## tetragonal B2CaF8 (I41/acd, tetragonal)
r2SCAN meta-GGA results
crystallographic density Dx: 2.33 g/cc
formation energy ΔEcp relative to the most competing phases: 13 meV/atom
cohesive energy per atom: 5.40 eV/atom

## orthorhombic B6CuV5 (Pmmn, orthorhombic)
r2SCAN meta-GGA results
crystallographic density Dx: 5.96 g/cc
formation energy ΔEcp relative to the most competing phases: 52 meV/atom
cohesive energy per atom: 6.13 eV/atom
N(EF): 0.37 per eV per atom

## tetragonal PSbZn (P41212, tetragonal)
r2SCAN meta-GGA results
crystallographic density Dx: 4.85 g/cc
cohesive energy per atom: 2.59 eV/atom

## hexagonal AlC2Hf2Zr (P63/mmc, hexagonal)
r2SCAN meta-GGA results
crystallographic density Dx: 8.91 g/cc
formation energy ΔEcp relative to the most competing phases: 35 meV/atom
cohesive energy per atom: 7.08 eV/atom
N(EF): 0.23 per eV per atom

## ScZrTiOs3 (P3m1)
r2SCAN meta-GGA results
crystallographic density Dx: 12.93 g/cc
cohesive energy per atom: 7.02 eV/atom
N(EF): 0.31 per eV per atom

## NiTa3N2 (P-6m2)
DFT (PBEsol) results
crystallographic density Dx: 14.40 g/cc
formation energy ΔEcp relative to the most competing phases: 283 meV/atom
N(EF): 0.67 per eV per atom

## LaPtAlO (P4/nmm)
DFT (PBEsol) results
crystallographic density Dx: 8.34 g/cc
formation energy ΔEcp relative to the most competing phases: 182 meV/atom
N(EF): 0.29 per eV per atom

## WO3 (P4/nmm)
r2SCAN meta-GGA results
crystallographic density Dx: 6.90 g/cc
formation energy ΔEcp relative to the most competing phases: 10 meV/atom
cohesive energy per atom: 6.43 eV/atom
lab value: WO3 (P21/c): density 7.16 g/cm³ (crystalline, approximate), cohesive energy 2439.8 kJ/mol (atomisation enthalpy at 298 K)

## Ta4CO (P-3m1)
r2SCAN meta-GGA results
crystallographic density Dx: 15.21 g/cc
cohesive energy per atom: 7.90 eV/atom
N(EF): 0.363 per eV per atom

## rh-In2O3
r2SCAN meta-GGA results
crystallographic density Dx: 7.23 g/cc
formation energy ΔEcp relative to the most competing phases: 21 meV/atom
cohesive energy per atom: 4.49 eV/atom
lab value: density 7.311 g/cm³ (hexagonal); In2O3 (Ia-3): cohesive energy 4.46 eV per atom (heats of formation)

## orthorhombic Cd3InNS3 (Pmn21, orthorhombic)
r2SCAN+rVV10 results
crystallographic density Dx: 5.20 g/cc
formation energy ΔEcp relative to the most competing phases: 100 meV/atom
cohesive energy per atom: 3.11 eV/atom

## WC-type HfN
r2SCAN meta-GGA results
crystallographic density Dx: 13.35 g/cc
formation energy ΔEcp relative to the most competing phases: 392 meV/atom
cohesive energy per atom: 7.10 eV/atom
N(EF): 0.06 per eV per atom
lab value: HfN (Fm-3m): density 13.8 g/cm³; HfN (cubic, Fm-3m): cohesive energy 7.57 eV per atom (atomization energy from thermochemical data at 298 K)

## LuB3 (Pmc21)
r2SCAN meta-GGA results
crystallographic density Dx: 8.29 g/cc
formation energy ΔEcp relative to the most competing phases: 66 meV/atom
cohesive energy per atom: 6.32 eV/atom
N(EF): 0.15 per eV per atom

## orthorhombic AlNiSc (Cmcm, orthorhombic)
r2SCAN meta-GGA results
crystallographic density Dx: 4.71 g/cc
formation energy ΔEcp relative to the most competing phases: 24 meV/atom
cohesive energy per atom: 4.71 eV/atom
N(EF): 0.60 per eV per atom

## Zn8TeSe2S5 (C2)
r2SCAN meta-GGA results
crystallographic density Dx: 4.72 g/cc
formation energy ΔEcp relative to the most competing phases: 21 meV/atom
cohesive energy per atom: 2.99 eV/atom

## monoclinic B18OsRe5ScTi14 (Pm, monoclinic)
r2SCAN meta-GGA results
crystallographic density Dx: 8.13 g/cc
formation energy ΔEcp relative to the most competing phases: 39 meV/atom
cohesive energy per atom: 6.73 eV/atom
N(EF): 0.28 per eV per atom

## orthorhombic B2DyTc (Pnma, orthorhombic)
r2SCAN meta-GGA results
crystallographic density Dx: 9.32 g/cc
formation energy ΔEcp relative to the most competing phases: -41 meV/atom
N(EF): 0.10 per eV per atom

## monoclinic CaCdHf2O6 (P21/m, monoclinic)
r2SCAN meta-GGA results
crystallographic density Dx: 8.00 g/cc
formation energy ΔEcp relative to the most competing phases: 6 meV/atom
cohesive energy per atom: 6.50 eV/atom

## orthorhombic B2ReTaW2 (Fmm2, orthorhombic)
r2SCAN meta-GGA results
crystallographic density Dx: 16.93 g/cc
cohesive energy per atom: 7.68 eV/atom
N(EF): 0.549 per eV per atom

## tetragonal CN3Sc4 (P4/mmm, tetragonal)
r2SCAN meta-GGA results
crystallographic density Dx: 4.14 g/cc
formation energy ΔEcp relative to the most competing phases: 116 meV/atom
cohesive energy per atom: 6.43 eV/atom
N(EF): 0.30 per eV per atom

## hexagonal Ni20P13Zr6 (P-6, hexagonal)
r2SCAN meta-GGA results
crystallographic density Dx: 7.31 g/cc
formation energy ΔEcp relative to the most competing phases: -36 meV/atom
cohesive energy per atom: 5.33 eV/atom
N(EF): 0.46 per eV per atom

## DyB2C (P42/mbc)
r2SCAN meta-GGA results
crystallographic density Dx: 7.59 g/cc
formation energy ΔEcp relative to the most competing phases: -10 meV/atom
N(EF): 0.12 per eV per atom

## NiAs-type TeZr
r2SCAN meta-GGA results
crystallographic density Dx: 7.53 g/cc
cohesive energy per atom: 4.94 eV/atom
N(EF): 0.38 per eV per atom

## tetragonal BiFe2Sc5 (P4/mmm, tetragonal)
r2SCAN meta-GGA results
crystallographic density Dx: 5.73 g/cc
formation energy ΔEcp relative to the most competing phases: 114 meV/atom
cohesive energy per atom: 4.16 eV/atom
N(EF): 0.35 per eV per atom

## orthorhombic BeGa4GeP8SnZn (Pmn21, orthorhombic)
r2SCAN meta-GGA results
crystallographic density Dx: 4.09 g/cc
formation energy ΔEcp relative to the most competing phases: 23 meV/atom
cohesive energy per atom: 3.57 eV/atom

## tetragonal HfInTe (P4/nmm, tetragonal)
r2SCAN meta-GGA results
crystallographic density Dx: 9.77 g/cc
formation energy ΔEcp relative to the most competing phases: 105 meV/atom
cohesive energy per atom: 4.20 eV/atom
N(EF): 0.50 per eV per atom

## trigonal AcGa5HfLa4O18Sr (P3, trigonal)
r2SCAN meta-GGA results
crystallographic density Dx: 7.64 g/cc
formation energy ΔEcp relative to the most competing phases: 16 meV/atom
cohesive energy per atom: 6.16 eV/atom

## anti-CdI2-type CTa2
r2SCAN meta-GGA results
crystallographic density Dx: 14.99 g/cc
cohesive energy per atom: 8.54 eV/atom
N(EF): 0.21 per eV per atom
lab value: density 15.2 g/cm³; CTa2 (hexagonal): cohesive energy 8.58 eV per atom (atomization energy from thermochemical data at 298 K)

## cubic SiW3Zr2 (P4332, cubic)
r2SCAN meta-GGA results
crystallographic density Dx: 11.90 g/cc
formation energy ΔEcp relative to the most competing phases: 162 meV/atom
cohesive energy per atom: 6.92 eV/atom
N(EF): 0.81 per eV per atom

## trigonal Mg2N2Ta (P-3m1, trigonal)
vdW-DF-cx results
crystallographic density Dx: 6.86 g/cc
formation energy ΔEcp relative to the most competing phases: 151 meV/atom
N(EF): 0.31 per eV per atom

## Ti4Pt3Be5 (Amm2)
r2SCAN meta-GGA results
crystallographic density Dx: 8.88 g/cc
cohesive energy per atom: 5.21 eV/atom
N(EF): 0.623 per eV per atom

## orthorhombic B5BeZr3 (Cmcm, orthorhombic)
r2SCAN meta-GGA results
crystallographic density Dx: 5.80 g/cc
formation energy ΔEcp relative to the most competing phases: -2 meV/atom
cohesive energy per atom: 6.70 eV/atom
N(EF): 0.20 per eV per atom